According to r2SCAN, TiMoS3 [P2_1/m, monoclinic] has an elastic stiffness constant C46 of 14.5 GPa.
At the r2SCAN level, Ca2Au2In3Ga [Cm, monoclinic] shows an elastic stiffness constant C44 of 53.2 GPa, an elastic stiffness constant C55 of 42.0 GPa, an elastic stiffness constant C66 of 28.0 GPa, an elastic stiffness constant C15 of -0.9 GPa, an elastic stiffness constant C25 of 3.3 GPa and an elastic stiffness constant C35 of 2.0 GPa.